Simulation summary

Formula & Space group & Functional & Magnetic moment per atom [Bohr magnetons per atom] \\
\hline
AuRhMg4 & #140 & GGA-PBE & 0.0 \\